Simulation summary

Task: estimate the DFT (r2SCAN) result for NbRhB3 in #63.
Answer: nearest-neighbour spacing d(B–B) 1.81 Å, first-neighbor distance r(Rh–B) 2.19 Å and first-neighbor distance r(Nb–B) 2.44 Å

Task: estimate the DFT (r2SCAN) result for Sr2Pd3AuZn4 in P-4m2.
Answer: first-neighbor distance r(Pd–Zn) 2.52 Å, first-neighbor distance r(Au–Zn) 2.59 Å and first-neighbor distance r(Sr–Pd) 3.36 Å

Q: What does DFT (r2SCAN) give for Sc8GeSe4S3 in #166?
A: The first-neighbor distance r(Sc–S) is 2.59 Å, the first-neighbor distance r(Sc–Ge) is 2.62 Å and the first-neighbor distance r(Sc–Se) is 2.76 Å.

Q: What does r2SCAN+U give for Na4NpO2(CO3)3 in #9?
A: The first-neighbor distance r(C–O) is 1.25 Å, the first-neighbor distance r(Np–O) is 1.80 Å and the first-neighbor distance r(Na–O) is 2.31 Å.